Simulation summary

PET-OMat-S (machine-learned potential) predicts that La2Rh4ZnIn5 (Cmmm, orthorhombic) has a V/N of 21.4 Å³ per atom.

LDA (VWN) gives PbS2 (R-3m) an electronic DOS in a window of about ±0.2 eV centered on the Fermi energy of 0.517 states/eV per atom.

BLYP predicts that HfZr2O6 (Cm, monoclinic) has a calculated band-gap energy of 3.99 eV.

hybrid DFT (HSE06) predicts that Al5N3PAs (Imm2, orthorhombic) has a calculated band-gap energy of 0.50 eV.

DFT (PBEsol) gives MgV2S4 (C2/m, monoclinic) (remark: without LO-TO splitting) a highest Γ-point phonon frequency of 465 cm^-1.

PET-OMat-S (machine-learned potential) predicts that MgHfPtZn (F-43m, cubic) has a K0 of 124 GPa.

r2SCAN+D3(BJ) predicts that InAlGa2TeSe3 (Cm, monoclinic) (+0.8% (100) biaxial strain) (remark: without LO-TO splitting) has a highest Γ-point phonon frequency of 375 cm^-1.

DFT (PBEsol) predicts that cubic double perovskite Sr2AlNbO6 (+3% axial strain in the [111] direction) (remark: without LO-TO splitting) has a highest Γ-point phonon frequency of 819 cm^-1.

PET-MAD-S 1.6 (machine-learned potential) gives Ga2Al4P3As3 (P3m1) an enthalpy of formation of -0.59 eV per atom.

OFR2 gives NiCuIn4 (P4/mmm) (on the lattice of NiAuIn4) an electronic DOS in a window of about ±0.2 eV centered on the Fermi energy of 0.384 states/eV per atom.

optB88-vdW predicts that TiIr7 (Fm-3m, cubic) has an electronic DOS in a window of about ±0.2 eV centered on the Fermi energy of 0.662 states/eV per atom.

v2-sregTM gives SrZrPd2 (P4/mmm, tetragonal) an electronic DOS in a window of about ±0.2 eV centered on the Fermi energy of 0.632 states/eV per atom and a mean Fermi velocity ⟨vF⟩ of 4.127 10⁵ m/s.

DFT (r2SCAN) gives zinc-blende GaSb (F-43m) (-1.2% biaxial strain in the (111) plane) a V/N of 28.3 Å³ per atom.

hybrid DFT (HSE06) predicts that Rh5Cd (P4/mmm, tetragonal) (-1.2% axial strain in the [110] direction) has an electronic DOS in a window of about ±0.2 eV centered on the Fermi energy of 0.844 states/eV per atom, a strain energy of 1.553 meV atom⁻¹ and a σ_uniaxial (tensile > 0) of -2.900 GPa.

DFT (r2SCAN) predicts that Sc3NiGa2Al3 (P-62m) has a V/N of 17.0 Å³ per atom.

DFT (PBEsol) gives Al3GaC2O2 (Fmm2, orthorhombic) (+1.6% [010] uniaxial strain, lateral dimensions fixed) (remark: doubtful) a static dielectric constant of 13.4.

HISS predicts that SrTiPt2Ga (I-4m2) (-1% biaxial strain in the (001) plane) has a calculated band-gap energy of 0.00 eV.

PBEsol+SOC gives Sr3FeO (Pm-3m, cubic) a magnetization M of 0.46 μB per atom.

DFT (r2SCAN) predicts that BeZn2Se2Te (P3m1, trigonal) has a lattice parameter along the a axis of 4.007 angstrom, a c-axis length of 9.791 angstrom, a crystal density of 5.188 g cm⁻³ and a mean distance to the closest neighbouring atom of 2.376 angstrom.

PET-OMAD-S (machine-learned potential) gives Li4BaBi2 (R-3m, rhombohedral) an enthalpy of formation of -0.71 eV per atom.

rVV10 gives KBaSb (P4/nmm, tetragonal) an average electron effective mass of 0.24 m₀.

PET-OMAD-S (machine-learned potential) gives TaAu (P4/nmm, tetragonal) (-2.4% axial strain in the [100] direction) a min. optical phonon freq. at Γ (imag. as negative) of 55.15 cm^-1.

DFT (r2SCAN) predicts that VCrIr3Fe3 (P-6m2, hexagonal) (remark: doubtful; without LO-TO splitting) has a highest Γ-point phonon frequency of 251 cm^-1.

MN15 gives Fe2Al3Ga (C2) (+1% biaxial strain in the (001) plane) a calculated band-gap energy of 2.05 eV.